DFT results

DFT (r2SCAN) gives the (100) surface of TaB2 in I41/amd (9.5 Å film) an electronic DOS in a window of about ±0.2 eV centered on the Fermi energy of 0.217 states/eV per atom.
v2-sregTM gives Sr<sub>2</sub>Au<sub>3</sub>Ag in Cm an electronic DOS in a window of about ±0.2 eV centered on the Fermi energy of 0.314 states/eV per atom.
hybrid DFT (HSE06) gives the Fe<sub>2</sub>Hf<sub>3</sub>Si<sub>4</sub> (010) surface in C2/m (slab thickness = 7.8 Å) an electronic DOS in a window of about ±0.2 eV centered on the Fermi energy of 0.301 states/eV per atom, a spin polarization near E<sub>F</sub> of -1.61 % and a maximum local spin moment of 2.902 μ_B.
HSE06+D3(BJ) gives a 2D sheet of Ta<sub>2</sub>Te<sub>3</sub> in C2/m (2L) an electronic DOS in a window of about ±0.2 eV centered on the Fermi energy of 0.264 states/eV per atom.
hybrid DFT (HSE06) predicts that the SrPd<sub>4</sub>Bi<sub>2</sub> (001) surface in P4<sub>2</sub>/mnm (slab thickness = 10.9 Å) has an electronic DOS in a window of about ±0.2 eV centered on the Fermi energy of 0.431 states/eV per atom.
DFT (PBEsol) gives the Zr<sub>3</sub>ZnO (110) surface in Cmcm (slab thickness = 9.7 Å) an electronic DOS in a window of about ±0.2 eV centered on the Fermi energy of 0.974 states/eV per atom.
hybrid DFT (HSE06) gives the Sc<sub>3</sub>In<sub>2</sub>Se<sub>6</sub> (010) surface in C2/m (slab thickness = 11.5 Å) an electronic DOS in a window of about ±0.2 eV centered on the Fermi energy of 0.181 states/eV per atom.
DFT (PBEsol) gives the (10-11) surface of Ta6Zn7 in R-3m (8.5 Å film) an electronic DOS in a window of about ±0.2 eV centered on the Fermi energy of 0.916 states/eV per atom.
DFT (r2SCAN) gives the (10-11) surface of Sr4Pt2Au in R-3m (8.8 Å film) an electronic DOS in a window of about ±0.2 eV centered on the Fermi energy of 0.702 states/eV per atom.
HISS predicts that FeRhCoGa in F-43m has an electronic DOS in a window of about ±0.2 eV centered on the Fermi energy of 0.151 states/eV per atom, a spin polarization near E<sub>F</sub> of 92.96 % and a maximum local spin moment of 3.454 μ_B.
MS-PBEl gives the Sr<sub>2</sub>CaAu (010) surface in Pnma (slab thickness = 10.3 Å) an electronic DOS in a window of about ±0.2 eV centered on the Fermi energy of 0.885 states/eV per atom.
DFT (LDA) gives a (0001) slab of Fe<sub>7</sub>Ni<sub>2</sub> (slab thickness ca. 7 Å, Miller indices {111} in the underlying cubic lattice, Mn substitution at the outermost Fe positions) an electronic DOS in a window of about ±0.2 eV centered on the Fermi energy of 1.736 states/eV per atom, a spin polarization near E<sub>F</sub> of -34.42 % and a maximum local spin moment of 3.672 μ_B.
DFT (PBEsol) predicts that the (101) surface of Nb4VGa3 in I4/mcm (4.4 Å film) has an electronic DOS in a window of about ±0.2 eV centered on the Fermi energy of 0.788 states/eV per atom.
r²SCAN+SOC gives the (010) surface of Au8Ag3Al2 in Cmmm (14.9 Å film) (remark: doubtful) an electronic DOS in a window of about ±0.2 eV centered on the Fermi energy of 0.227 states/eV per atom.
hybrid DFT (HSE06) gives the NiAlP (110) surface in F-43m (slab thickness = 7.7 Å) an electronic DOS in a window of about ±0.2 eV centered on the Fermi energy of 0.142 states/eV per atom.
optB88-vdW gives the Ta<sub>4</sub>Mo<sub>3</sub> (0001) surface in R-3m (slab thickness = 6.5 Å) (remark: doubtful) an electronic DOS in a window of about ±0.2 eV centered on the Fermi energy of 1.287 states/eV per atom.
hybrid DFT (HSE06) predicts that the NbRu<sub>6</sub>Al<sub>5</sub> (001) surface in Immm (slab thickness = 12.7 Å) has an electronic DOS in a window of about ±0.2 eV centered on the Fermi energy of 0.458 states/eV per atom.
DFT (r2SCAN) predicts that the Ba<sub>4</sub>Mg<sub>5</sub>Y (110) surface in P4/mmm (slab thickness = 11.6 Å) has an electronic DOS in a window of about ±0.2 eV centered on the Fermi energy of 1.094 states/eV per atom.
DFT (r2SCAN) predicts that the Ta<sub>2</sub>Mo<sub>2</sub>C<sub>3</sub> (001) surface in C2/m (slab thickness = 15.6 Å) has an electronic DOS in a window of about ±0.2 eV centered on the Fermi energy of 0.386 states/eV per atom.
BLYP predicts that the Hf<sub>5</sub>N<sub>4</sub> (100) surface in I4/m (slab thickness = 14.2 Å) has an electronic DOS in a window of about ±0.2 eV centered on the Fermi energy of 0.456 states/eV per atom.
DFT (PBEsol) predicts that U<sub>2</sub>Ni<sub>2</sub>In in P4/mbm has an electronic DOS in a window of about ±0.2 eV centered on the Fermi energy of 2.388 states/eV per atom, a spin polarization near E<sub>F</sub> of 69.44 % and a maximum local spin moment of 1.025 μ_B.
EV93 predicts that a (001) film of NbNi2 (about 11 Å thick (on the ordered crystal's own axes)) has an electronic DOS in a window of about ±0.2 eV centered on the Fermi energy of 0.692 states/eV per atom.
rev-vdW-DF2 gives the (100) surface of RuO2 in C2/m (20.7 Å film) an electronic DOS in a window of about ±0.2 eV centered on the Fermi energy of 0.598 states/eV per atom.
HISS+SOC predicts that the (001) surface of Hf2N in Pnnm (8.0 Å film) has an electronic DOS in a window of about ±0.2 eV centered on the Fermi energy of 0.508 states/eV per atom.
hybrid DFT (HSE06) gives the ordered Ba<sub>0.8</sub>Sr<sub>0.2</sub>Zn (110) surface in P4/mmm (slab thickness = 11.2 Å) an electronic DOS in a window of about ±0.2 eV centered on the Fermi energy of 0.792 states/eV per atom.
r²SCAN+rVV10 predicts that the Ni<sub>3</sub>Au<sub>2</sub>CuSn<sub>6</sub> (10-10) surface in P-31m (slab thickness = 6.1 Å) has an electronic DOS in a window of about ±0.2 eV centered on the Fermi energy of 0.517 states/eV per atom.
DFT (PBEsol) gives YNi2Cu in R-3m an electronic DOS in a window of about ±0.2 eV centered on the Fermi energy of 0.522 states/eV per atom and an average band velocity magnitude at E<sub>F</sub> of 4.537 10⁵ m/s.
DFT (LDA) predicts that La<sub>4</sub>Ag<sub>3</sub>Sn in I4/mmm has an electronic DOS in a window of about ±0.2 eV centered on the Fermi energy of 1.167 states/eV per atom.
DFT (r2SCAN) gives the VMo<sub>2</sub> (001) surface in C2/m (slab thickness = 13.1 Å) an electronic DOS in a window of about ±0.2 eV centered on the Fermi energy of 0.670 states/eV per atom.
r²SCAN+D3(BJ) gives a sheet of TiSnSSe3 in Cm (2 layers) an electronic DOS in a window of about ±0.2 eV centered on the Fermi energy of 0.194 states/eV per atom.
DFT (LDA) gives CaY<sub>4</sub>Rh<sub>5</sub> in P4/mmm an electronic DOS in a window of about ±0.2 eV centered on the Fermi energy of 0.465 states/eV per atom.
rev-vdW-DF2 gives the Rh<sub>3</sub>In (100) surface in I4/mmm (slab thickness = 3.9 Å) an electronic DOS in a window of about ±0.2 eV centered on the Fermi energy of 1.480 states/eV per atom.